| compound | theory | remark | result |
|---|---|---|---|
| reaction MoCp(CO)2(NO)* → MoCp(CO)2* + NO* on Mo(111) | harmonic transition-state theory on optB88-vdW//rev-vdW-DF2 | the same calculation in rev-vdW-DF2 missed its lab check on barriers; it probably has a faster way to split | log10 of the forward rate constant in s⁻¹ (200 °C) 12.3; log10 of the forward rate constant in s⁻¹ (300 °C) 12.4; log10 of the forward rate constant in s⁻¹ (400 °C) 12.4; log10 of the backward rate constant in s⁻¹ (300 °C, per site at unit coverages) 12.1; log10 of the reaction probability per collision from the gas (300 °C) 0.0 |
| the reaction SiHN(C(CH3)(NCH3))(CH3)* → SiN(C(CH3)(NCH3))(CH3)* + H* on Ru(0001) | harmonic transition-state theory on r2SCAN+rVV10//rev-vdW-DF2 | the same calculation in rev-vdW-DF2 missed its lab check on barriers | log10 of the forward rate constant in s⁻¹ (200 °C) 10.9; log10 of the forward rate constant in s⁻¹ (300 °C) 11.3; log10 of the forward rate constant in s⁻¹ (400 °C) 11.6; log10 of the backward rate constant in s⁻¹ (300 °C, per site at unit coverages) 9.3 |